Computed values

With SOGGA, we obtain for Sn₂CaSb [#123] (remark: doubtful) a mean Fermi velocity of 7.107 10⁵ m/s.
With PBEsol, we obtain for CuMo [#11] (constrained to the MoAg lattice) (remark: doubtful) a mean Fermi velocity of 4.278 10⁵ m/s.
With LDA, we obtain for L10 CuAu (remark: doubtful) a mean Fermi velocity of 9.680 10⁵ m/s.
With r2SCAN+SOC, we obtain for NiAs-type ScTe [P63/mmc] (+3% uniaxial strain along [11-20]) (remark: doubtful) a mean Fermi velocity of 2.777 10⁵ m/s.
Calculations on Zr₃Mg [#139] (biaxially strained by -1.5% in the (001) plane) with HSE06 yield a mean Fermi velocity of 2.876 10⁵ m/s, an energy relative to the unstrained cell of 5.319 meV/atom and a mean in-plane stress, positive in tension of -2.507 GPa.
Calculations on InZrSc₂ [#47] with MS-B86bl yield a mean Fermi velocity of 2.352 10⁵ m/s.
With r2SCAN, we obtain for Ca2AuPd [Fm-3m] (remark: doubtful) a mean Fermi velocity of 7.037 10⁵ m/s.
Calculations on PdHf [#129] with AM05 (remark: doubtful) yield a mean Fermi velocity of 2.562 10⁵ m/s.
Calculations on ZnAgAl [#187] with HSE06 (remark: doubtful) yield a mean Fermi velocity of 10.28 10⁵ m/s.
Calculations on PdZr [#129] with AM05 (remark: doubtful) yield a mean Fermi velocity of 2.845 10⁵ m/s.
With r2SCAN+D3(BJ), we obtain for TlAu2Sb [Pm] (remark: doubtful) a mean Fermi velocity of 9.450 10⁵ m/s.
Calculations on SnAuSb₂ [#65] (pressurized to 2 GPa) with PBEsol yield a mean Fermi velocity of 9.561 10⁵ m/s.
With optB88-vdW, we obtain for SnAuPd [#107] (remark: doubtful) a mean Fermi velocity of 8.939 10⁵ m/s.
With r2SCAN, we obtain for SnAu₂Mg [#123] (remark: doubtful) a mean Fermi velocity of 11.98 10⁵ m/s, a Drude plasma energy (mean over directions) of 8.798 eV, a Drude plasma energy (along c) of 9.839 eV and a resistivity times mean free path, ρλ (along c) of 7.304 10⁻¹⁶ Ω m².
Calculations on MgZr2Zn [P4/mmm] with MS2 (remark: doubtful) yield a mean Fermi velocity of 3.437 10⁵ m/s.
With r2SCAN, we obtain for ScLaCa₂ [#99] (remark: doubtful) a mean Fermi velocity of 1.633 10⁵ m/s.